Computed values

crystal; system; theory; remark; ⁷³Ge Fermi contact hyperfine interaction [MHz]; ⁷³Ge axial hyperfine parameter b (defined by A∥ = a + 2b) [MHz]
germanium; Si at a substitutional site paired with a H interstitial defect, at the measured lattice, charge 0, spin 1/2, about C3v symmetry, nucleus: Ge with 4 Ge at 2.43 to 2.45 Å, 3.71 Å from the atom with the most spin, mean of 3 alike; DD-PBE0 on HSE06 geometries; "this charge is never the stable one; probably depends on the cell's size; the isotropic part lacks core polarization"; -12.9; 0.17
zinc-blende Si0.5Ge0.5; Se-on-Si substitution, an ordered alloy, charge +1, spin 1/2, about Td symmetry, nucleus: Ge with 4 Si at 2.40 Å, 6.6 Å from the atom with the most spin, mean of 12 alike; r2SCAN on HSE06 geometries; the isotropic part lacks core polarization; -2.52; 0.00